DFT results

| compound | symmetry | case | method | remark | minimum Pt–Hf interatomic distance in charge state -2 [Å] | minimum Pt–Zr interatomic distance in charge state -4 [Å] |
|---|---|---|---|---|---|---|
| ordered Hf0.5Zr0.5O2 | P21 | Pt interstitial (Pt_i), atomically ordered alloy | DD-RSH-CAM | the guest may have taken a host atom's site | 2.44 | 2.41 |